Crystal & System & Functional & Remark & Result \\
\hline
adsorbate-free Ru (0001) facet & reacted tricarbonyl(1,3-cyclohexadiene)ruthenium (split into C8H8O2Ru (on Ru) and CO (on Ru)), coverage 0.99 × 10¹⁴ cm⁻² & r²SCAN on r²SCAN+rVV10 geometries & other products may be lower & work function with the adsorbate 4.48 eV \\
aluminum (111) surface, bare before adsorption, with 4.8 × 10¹⁴ F atoms/cm² adsorbed & reaction F(g) → F(surface), 0.83 nm² supercell & RPBE//r²SCAN+rVV10 & r2SCAN+rVV10 missed its lab check; a rebuilt layer, which a real surface needn't reach & mean reaction energy (from zero up to this coverage) -5.04 eV \\